With r2SCAN+rVV10, we obtain for Sr<sub>4</sub>Ge<sub>4</sub>SeS<sub>7</sub> (space group P2<sub>1</sub>) a ΔH<sub>f</sub> of -1.40 eV/atom.